First-principles data

With transition-state theory on rev-vdW-DF2//r2SCAN+rVV10, we obtain for dicarbonyl(methylcyclopentadienyl)(nitrosyl)molybdenum adsorbed on β-Si3N4(0001) with 6.0 OH and 6.0 NH per nm² (1.50 nm² cell) (remark: not checked against measurements; the slab has a lower form) a Arrhenius activation energy of molecular desorption (250 °C) of 0.53 eV, a log10 of the rate constant of molecular desorption in s⁻¹ (150 °C) of 11.4 and a log10 of the rate constant of molecular desorption in s⁻¹ (250 °C) of 12.7.